HSE06 ΔSCF on r2SCAN+rVV10 geometries gives an O atom (in C8H11O2Si; bonded to C and Si) of the adsorbed product of the step O-H* + SiPh(OMe)3 → O-SiPh(OMe)2* + MeOH on am-SiO2 with a surface OH concentration of 4.1 per nm² (θ = 0.69 nm⁻²) (remark: its lab check passed, but had no case like this; one small patch, and a learned potential made the glass; the surface is metastable, as it has a lower form; the product may have lower forms) an O 1s binding energy (referenced to the vacuum level of the adsorbate-free surface, calibrated to one measured line) of 538.13 eV and an O 1s relative binding energy (substrate line set to zero) of -0.04 eV. RPBE predicts that platinum diffusion via vacancies in fcc platinum (path: a nearest-neighbour hop) (remark: the same calculation in PBEsol missed its lab check) has a lowest principal value of the elastic dipole difference, saddle point minus orientation-averaged ground state (positive = expansive) of 0.4 eV, an intermediate principal value of the saddle-point elastic dipole tensor relative to the orientation-averaged ground state (positive = expansive) of 2.6 eV and a largest principal value of the saddle-point elastic dipole tensor relative to the orientationally averaged ground-state dipole tensor (positive for lattice expansion) of 9.5 eV. transition-state theory on ωB97M-V gives the gas-phase reaction Mo(O)Et4 → Mo(O)HEt3 + C2H4 (remark: not checked against measurements) a common logarithm of the unimolecular rate coefficient in the high-pressure limit (s⁻¹), 200 °C of 1.9, a common logarithm of the unimolecular rate coefficient in the high-pressure limit (s⁻¹), 300 °C of 3.8 and a common logarithm of the unimolecular rate coefficient in the high-pressure limit (s⁻¹), 400 °C of 5.1. HSE06 hybrid DFT gives cobalt at an interstitial site in monoclinic hafnia (charge +1, spin 1, about Ci symmetry, nucleus: Co with 4 O at 2.00 to 2.04 Å and 2 Hf at 2.48 Å, part of the defect and with the most spin) a site spin magnetisation (Voronoi-cell integration) of 1.917 electrons, an integrated s spin density inside the atomic PAW sphere of 0.011 electrons, a p-orbital spin population in the atom's PAW sphere of 0.005 electrons and a d-orbital spin population in the atom's PAW sphere of 1.886 electrons. ωB97M-V//ωB97X-D3(BJ) gives the gas-phase ion-pair formation e⁻ + Ga(acac)2 → Ga(acac)⁺ + acac⁻ + e⁻ (acac: acetylacetonato) (remark: not checked against measurements) a 0 K thermochemical limit for the reaction of 7.07 eV. PBEsol ΔSCF on r2SCAN+rVV10 geometries predicts that a C atom (in CH3; bonded to 3 H, and to Al of the surface) of reacted SiHMe3 (split into C2H7Si (on Al and O) and CH3 (on Al)) on pristine α-Al2O3(0001) (θ = 0.73 nm⁻²) (remark: its lab check passed, but had no case like this; other products may be lower) has a C 1s binding energy (referenced to the vacuum level of the adsorbate-free surface, calibrated to one measured line) of 288.24 eV. HISS predicts that F on O's site in amorphous InGaZnO4 (at an O site originally bonded to Zn at 1.97 Å, Ga at 2.01 Å, In at 2.11 Å, In at 2.54 Å) (remark: a learned potential made the glass; not checked against measurements; one site in one model; includes a lasting rearrangement of the glass; a lower form of another sort isn't counted) has a (+/-) transition level below the conduction band of -0.51 eV. PBEsol on r2SCAN+rVV10 geometries gives Zr-doped rutile TiO2 (1 Zr replacing Ti in 8 formula units) (C2 phase, (001) thin film with +2% in-plane biaxial strain, axes as in undistorted rutile, a ≤ b) (remark: not checked against measurements) an average oxygen Born charge along a of -2.82 e, a mean Born charge of oxygen in the b direction of -2.82 e and a mean Born effective charge Z*cc of O of -3.66 e. ωB97M-V//ωB97X-D3(BJ) gives the gas-phase ligand exchange Mo(CH2CHCH2)Cp(CO)2 + Al(CH3)3 → Mo(CH2CHCH2)(CH3)(CO)2 + Al(CH3)2Cp (remark: not checked against measurements) a ΔH_rxn at 298 K of 220.4 kJ/mol, a Gibbs free energy of reaction at 100 °C and 1 bar of 205.7 kJ/mol, a Gibbs free energy of reaction at 200 °C and 1 bar of 201.3 kJ/mol, a Gibbs free energy of reaction at 300 °C and 1 bar of 196.8 kJ/mol and a Gibbs free energy of reaction at 400 °C and 1 bar of 192.2 kJ/mol. RPBE//r2SCAN+rVV10 gives the reaction Zn(NMe2)* + F* + HNMe2(g) → Zn(NMe2)2* + HF(g) at a top Zn atom (originally bonded to 5 F) on ZnF2(110) (1.65 nm² surface cell) (remark: not checked against measurements; a state may be metastable) a reaction energy of the ligand's uptake of 0.51 eV. optB88-vdW//rev-vdW-DF2 predicts that the reaction Pt(CH3)3(Cp)* → Pt(CH2)(CH3)2(Cp)* + H* on Si-terminated PtSi(011) (axes b < a < c) (remark: this method puts whole depositions too far uphill) has an energy of reaction with all species adsorbed separately of -2.21 eV. PBEsol on rescaled r2SCAN geometries predicts that a free-standing (0001) nanofilm (thickness 1.71 nm) of hexagonal ruthenium metal (Ru) (P63/mmc) (thickness: 8 atomic layers, top-side adsorbate: ordered N at 7.9 atoms/nm², temperature: 300 K, transport direction: [1-100]) (remark: not checked against measurements) has a Sharvin conductance per unit width with EF shifted by -0.2 eV of 28.3 G₀/nm, a Sharvin conductance per unit width with EF shifted by -0.1 eV of 28.6 G₀/nm, a Sharvin conductance per unit width with EF shifted by +0.1 eV of 29.4 G₀/nm and a Sharvin conductance per unit width with EF shifted by +0.2 eV of 30.8 G₀/nm. LAK on r2SCAN geometries gives a Ga atom (bonded to 5 O; 2.76 Å from the defect) at an O vacancy holding one H (charge +1; as H on metal; the missing O was bonded to 1 In and 2 Ga; nearest metals Ga at 1.7 Å, In at 2.0 Å, Ga at 2.8 Å, Ga at 2.9 Å and Ga at 3.3 Å) in amorphous mixed oxide of indium, gallium and zinc in the atomic proportions 2:3:1 (remark: such values missed their lab check; a learned potential made the glass) a ⁷¹Ga quadrupolar coupling constant C_Q of -16.6 MHz. DFT-LDA predicts that wurtzite-structure AlN with an overall cation-site In fraction of 8.33% and the dopants filling adjacent cation layers along c in turn (zero stress, Al44In4N48 supercell, lowest-energy unconstrained polarization switching path found for 48 formula units) (remark: not checked against measurements) has a polarisation switching barrier of 97.6 meV per formula unit. harmonic transition-state theory on RPBE//rev-vdW-DF2 gives dissociation of adsorbed AlH(CH3)2Cl into adsorbed Al(CH3)2Cl and an adsorbed H atom on Al-terminated γ-TiAl(110) (remark: the saddle has no imaginary mode on a rigid slab) a base-10 logarithm of the per-site reverse rate constant in s⁻¹ at 300 °C and unit coverages of 7.1. DD-PBE0 on HSE06 geometries gives B on C's site in 3C-SiC (F-43m) (3C polytype, charge 0, spin 1/2, about C1 symmetry, nucleus: C with 4 Si at 1.89 to 1.91 Å, 3.04 Å from the atom with the most spin) an isotropic HFCC for ¹³C of 12.1 MHz, a ¹³C anisotropic hyperfine parameter b (A∥ = a + 2b) of 6.86 MHz and a site spin magnetisation (Voronoi-cell integration) of 0.063 electrons.